Simulation summary

Calculations on a neutral Vac$_\text{Pt}$ center (site 3 of 4) in Pt$_{4}$SSe$_{6}$Te (space group No. 8) (24-atom supercell, referenced to the pure elements) with PET-OMAD-S (machine-learned potential) (remark: doubtful: it includes the strain energy of another functional's geometry) yield a ΔE$_{f}$ of 3.13 eV.
With r²SCAN, we obtain for a neutral Cu$_\text{Ti}$ center (next to 8 Ru) in CuRu$_{2}$Ti$_{3}$ (space group No. 123) (24-atom supercell) a density of states within about 0.4 eV of the Fermi energy of 0.687 states/eV per atom.
With GGA-PBEsol, we obtain for H substituting for O in Rb3WO3F3 (space group R3) (1 in 9) (remark: doubtful: two programs disagree under PBEsol) a largest local magnetic moment (spin contribution) of 0.382 μB.
Calculations on IrRu$_{2}$Sc$_{3}$ (space group No. 123) with GGA-PBEsol yield a compression modulus of 169 GPa.